Calculated properties

## Mo4C3 (R3m)
SevenNet-0 (machine-learned potential) results
remark: without LO-TO splitting
highest Γ-point phonon frequency: 628 cm^-1

## (010) HNiOCl surface (R3m), 8.1 Å slab
HSE06 hybrid DFT results
remark: doubtful: the result may have an error that comes from the set-up or the analysis
largest atomic spin magnetic moment: 1.711 μ_B

## ordered Ga0.5Al0.5As (P1), neutral Kr in an interstitial position (Kr_{i}), 24-atom supercell
HSEsol results
calculated largest spacing between adjacent energy levels near the Fermi level: 0.573 eV
calculated ε(lowest unoccupied) − ε(highest occupied): 0.573 eV

## KHgSe (potassium mercury selenide) (C2/m), (001) face, 14.5 Å slab
GGA-PBEsol results
electron affinity χ: 2.48 eV

## (100) YB2C surface (Pbam), 13.4 Å slab
r²SCAN+D3(BJ) results
surface energy γ: 2.75 J/m^2

## InGaSeTe, Pb dopant on an In site (PbIn) in a sheet, 1 in every 9 substituted
HSE06 hybrid DFT results
remark: doubtful
valence band maximum below the vacuum level: 4.46 eV

## (101) intermetallic Mg2NbPd3 surface (P4/mmm), 5.6 Å slab
HSE06 hybrid DFT results
calculated band-gap energy: 0.00 eV

## In2Ga3AlSb6 (indium gallium aluminum antimonide) (Pm), neutral Al-on-Ga antisite defect (AlGa) (site 3 of 3), pure-element reservoirs, 24-atom supercell
AM05 results
remark: doubtful: it includes the strain energy of another functional's geometry
E_form: 0.10 eV

## Rb2Li2ZnCdSe4 (C222)
GGA-PBEsol results
εs: 10.7

## PdAu4In (C2/m)
r2SCAN meta-GGA results
mean density of states in a window of roughly ±0.4 eV centred on EF: 0.302 states/eV per atom

## MgCdO2 (Pmmn), (100) surface, 9.4 Å film
rVV10 results
electron affinity χ: 4.69 eV

## Cd4Zn4S5Te3 (P3m1)
AM05 results
calculated ε(lowest unoccupied) − ε(highest occupied): 0.000 eV

## (110) intermetallic CrRh4 surface (I4/m), 12.6 Å slab
BLYP results
remark: doubtful: it includes the strain energy of another functional's geometry
surface energy γ: 1.89 J/m^2

## NbSn2S6 (niobium tin sulfide) (R-3)
r²SCAN+D3(BJ) results
volume per atom: 22.5 A^3/atom

## In6GaP4As3 (Cm), neutral As vacancy (next to 1 Ga and 3 In), 42-atom cell, from the pure elements
MACE-MPA-0 (machine-learned potential) results
E_form: 1.82 eV

## BaAg2Al (R-3m)
HISS+SOC results
calculated band-gap energy: 0.00 eV